With r2SCAN + spin-orbit coupling, we obtain for InS3Si in C2/m a S (undoped, 900 K) of -658 uV/K.
Calculations on AlF6Ga in R-3 (at a temperature of 300 K) with r2SCAN meta-GGA yield a phonon frequency at which cumulative κ_lat reaches 50% of the total of 95 cm-1 and a phonon frequency at which cumulative κ_lat reaches 90% of the total of 256 cm-1.
Calculations on As3Mg4NaO12 in I-42d with r2SCAN meta-GGA (remark: without LO-TO splitting) yield a highest phonon wavenumber at q = 0 (without LO–TO splitting) of 881 cm-1.
With HSE06 + spin-orbit coupling, we obtain for electrons in YGeF7 in P21 a Seebeck coefficient (1e+18 cm⁻³ doping, 600 K) of -548 uV/K, a Seebeck coefficient (1e+19 cm⁻³ doping, 600 K) of -351 uV/K, a Seebeck coefficient (1e+20 cm⁻³ doping, 600 K) of -167 uV/K and a Seebeck coefficient (1e+21 cm⁻³ doping, 600 K) of -39 uV/K.
Calculations on AgCrF2Te in P4/mmm (at a temperature of 300 K) with r2SCAN meta-GGA yield a phonon frequency at which cumulative κ_lat reaches 50% of the total of 107 cm-1 and a phonon frequency at which cumulative κ_lat reaches 90% of the total of 257 cm-1.
Calculations on hole transport in BiMgO6Te in P-31c with r2SCAN + spin-orbit coupling (remark: The undoped crystal's own electrons and holes change the coefficient by 10 μV/K or more up to 10²¹ per cm³ at 300 K, up to 10²¹ at 600 K and up to 10²¹ at 900 K, and the second set's often at heavier doping and lower temperature too. Those values hang on the overlap, and on giving electrons and holes the same relaxation time. r2SCAN can close a real gap. HSE06 gives these bands no gap) yield a Seebeck coefficient (1e+18 cm⁻³ doping, 600 K) of 6 uV/K, a Seebeck coefficient (1e+19 cm⁻³ doping, 600 K) of 7 uV/K, a Seebeck coefficient (1e+20 cm⁻³ doping, 600 K) of 8 uV/K and a Seebeck coefficient (1e+21 cm⁻³ doping, 600 K) of 16 uV/K.
Calculations on GaSe in C2/m (at a temperature of 300 K) with r2SCAN+rVV10 yield a median group velocity v_g of the heat carriers in the direction of maximum thermal conductivity of 1.6 km s⁻¹ and a median relaxation time of heat-carrying phonons along the highest-κ direction of 27 ps.
Calculations on FeLa3O6 in Cmc2_1 with r2SCAN+U and HSE06 yield a maximum squared thickness-shear coupling factor of 0.5 %, a thin-film piezo coefficient e31f (max.) of 0.33 C/m² and a highest piezoelectric harvester figure of merit of 0.7 GPa.